* Zn<sub>2</sub>HgS<sub>2</sub>Te (P3m1), S<sub>Hg</sub>[0], 24-atom cell: hybrid DFT (HSE06) (remark: doubtful: the moment doesn't fit the electron count, so bands are partly filled on this k-mesh) computed width of the largest electronic gap close to E<sub>F</sub> 0.952 eV, computed gap between the highest occupied and lowest unoccupied levels 0.000 eV, M<sub>tot</sub> per cell 1 μB, largest local spin magnetic moment μ<sub>spin</sub> 0.255 μB
* Au<sub>4</sub>Tl<sub>2</sub>S<sub>3</sub> (Pmmn): SCAN0 computed width of the largest electronic gap close to E<sub>F</sub> 2.509 eV, computed gap between the highest occupied and lowest unoccupied levels 2.509 eV; vs measured: Au4Tl2S3 (phase not stated): band gap = 1.63 eV (direct)
* Al<sub>2</sub>Ga<sub>2</sub>AsSb<sub>3</sub> (Pm): DFT (r2SCAN) computed width of the largest electronic gap close to E<sub>F</sub> 0.745 eV, computed gap between the highest occupied and lowest unoccupied levels 0.745 eV
* ThNa<sub>2</sub>P<sub>2</sub> (P-3m1): r2SCANh computed width of the largest electronic gap close to E<sub>F</sub> 2.188 eV, computed gap between the highest occupied and lowest unoccupied levels 2.188 eV
* KBO<sub>2</sub> (R-3c): DD-r2SCANH computed width of the largest electronic gap close to E<sub>F</sub> 8.477 eV, computed gap between the highest occupied and lowest unoccupied levels 8.477 eV
* In2Si2O7 (C2/m), As substituting for Si, 1 in 8: hybrid DFT (HSE06) computed width of the largest electronic gap close to E<sub>F</sub> 4.133 eV, computed gap between the highest occupied and lowest unoccupied levels 0.000 eV
* ordered inverse spinel TiZn<sub>2</sub>O<sub>4</sub>, Cu<sub>Zn</sub> (6-fold site), 1 in 8: DD-r2SCANH computed width of the largest electronic gap close to E<sub>F</sub> 4.390 eV, computed gap between the highest occupied and lowest unoccupied levels 4.390 eV, M<sub>tot</sub> per cell 1 μB, largest local spin magnetic moment μ<sub>spin</sub> 0.779 μB; vs measured: undoped TiZn2O4 (cubic inverse spinel, Fd-3m): optical gap = 3.56 eV (direct Tauc plot, phase assigned within multiphase powder, diffuse reflectance Tauc plot)
* trirutile VTa<sub>2</sub>O<sub>6</sub>: PBEsol0 (remark: not the ground state) computed width of the largest electronic gap close to E<sub>F</sub> 1.972 eV, computed gap between the highest occupied and lowest unoccupied levels 1.972 eV, largest local spin magnetic moment μ<sub>spin</sub> 2.292 μB
* orthorhombic CaGeO<sub>3</sub> perovskite, K<sub>Ca</sub>, 25% K: SCAN (remark: doubtful: the moment doesn't fit the electron count, so bands are partly filled on this k-mesh) computed width of the largest electronic gap close to E<sub>F</sub> 1.883 eV, computed gap between the highest occupied and lowest unoccupied levels 0.000 eV
* SrSiO3 (P-1), K substituting for Sr (site 3 of 3), 1 in 6: DFT (PBEsol) computed width of the largest electronic gap close to E<sub>F</sub> 4.607 eV, computed gap between the highest occupied and lowest unoccupied levels 0.000 eV
* β-V<sub>2</sub>BaP<sub>4</sub>O<sub>14</sub>: hybrid DFT (HSE06) (remark: doubtful) computed width of the largest electronic gap close to E<sub>F</sub> 3.224 eV
* ZnBa<sub>2</sub>O<sub>3</sub> (C2/c): hybrid DFT (HSE06) computed width of the largest electronic gap close to E<sub>F</sub> 4.438 eV, computed gap between the highest occupied and lowest unoccupied levels 4.438 eV
* PtTiO<sub>4</sub> (I4<sub>1</sub>md), P<sub>O</sub> (next to 2 Pt and 1 Ti), 1 in 24: r2SCAN+D3(BJ)-ATM computed width of the largest electronic gap close to E<sub>F</sub> 0.550 eV, computed gap between the highest occupied and lowest unoccupied levels 0.102 eV
* stannite Cu2ZnGeS4 (I-42m), Sn substituting for S, 12.5% Sn: hybrid DFT (HSE06) (remark: doubtful: the cell isn't fully relaxed) computed width of the largest electronic gap close to E<sub>F</sub> 0.291 eV, computed gap between the highest occupied and lowest unoccupied levels 0.291 eV; vs measured: undoped Cu2ZnGeS4 (stannite, I-42m): band gap = 2.25 eV (300 K, direct)
* BaBePH (P3m1), B substituting for Be, 1 in 9: DFT (PBEsol) computed width of the largest electronic gap close to E<sub>F</sub> 1.094 eV, computed gap between the highest occupied and lowest unoccupied levels 0.000 eV
* Sn<sub>3</sub>Pb<sub>4</sub>S<sub>7</sub> (Cm), I<sub>S</sub> (site 2 of 7), 1 in 21: MS1 computed width of the largest electronic gap close to E<sub>F</sub> 0.240 eV, computed gap between the highest occupied and lowest unoccupied levels 0.000 eV